With DFT-PBEsol, we obtain for tetragonal KCaBN2 (I-4m2, no. 119) (remark: doubtful: the cell is unstable against strain in DFT) an elastic constant C11 of 52.32 GPa, an elastic constant C12 of 70.15 GPa, an elastic constant C13 of 35.85 GPa, an elastic constant C33 of 53.91 GPa and an elastic constant C44 of -2.42 GPa.

Calculations on rhombohedral KMgZnBO3Cl2 (R3, no. 146) with DFT-PBEsol yield a calculated band gap of 4.26 eV.

With PET-OMat-S (machine-learned potential), we obtain for hexagonal TaRuCo (P6_3/mmc, no. 194) (at 6 GPa) a volume of 13.6 Å³ per atom.

Calculations on monoclinic AgPt5 (C2/m, no. 12) with DFT-PBEsol yield a formation energy of 0.00 eV per atom.